First-principles data

When a zinc atom occupying a titanium lattice site (Zn_Ti) in antiferrodistortive strontium titanium oxide (charge -1, spin 1/2, about C1 symmetry, nucleus: Ti with 6 O at 1.86 to 2.04 Å, 1.96 Å from the atom with the most spin) is calculated with r2SCAN on HSE06 geometries (remark: this charge is never the stable one; some of the distortion may be the host's own), the ⁴⁷Ti quadrupolar coupling constant is 22.2 MHz and the Voronoi spin population of the atom is -0.029 electrons.